Calculated properties

OH-terminated a-SiO$_2$, reconstructed, then dosed with HCl at 1.4 nm⁻², recoil ejection of H2O from the surface, centre-of-mass kick of H$_2$O away from the surface along its normal, not covalently bonded, O lying 2.30 Å below the highest atom, 1.45 nm² cell, 0 K by HSE06 on r2SCAN geometries (remark: not checked against measurements; a learned potential made the glass) → energy to remove a neutral H$_2$O fragment to infinity without any relaxation 0.83 eV
fluorinated monoclinic HfO$_2$(001) with 7.6 × 10¹⁴ bridging F atoms/cm², N atom (bonded to 2 C and Si, and to Hf of the surface) of intact adsorbed SiMe3(NMe2), adsorbate coverage of 0.95 per nm² by r2SCAN on r2SCAN+rVV10 geometries (remark: one of several forms of this termination; the surface is metastable, as it has a lower form) → ground-state q$_{Bader}$(N) -1.45 e, Bader charge on N in the core-hole state, including the charge of the hole -1.29 e, screening electrons gained by the adsorbate with the core hole (Bader count, which overstates charge transfer) 0.15